Simulation summary

formula, symmetry, method, resistivity–mean free path product along the worst axis [×10⁻¹⁶ Ω m²]
Rh₃CaSi₇, R-3c, r2SCAN meta-GGA, 42.9